At the HSE06 on r²SCAN geometries level, a Zn atom (bonded to 4 O at 1.94 to 2.12 Å) in amorphous InGaZnO4 of low density (4.75 g/cm³) (defect-free, quenched sample 5) (remark: such values missed their lab check; a learned potential made the glass) shows a ⁶⁷Zn quadrupole coupling constant (C_Q) of 24.3 MHz.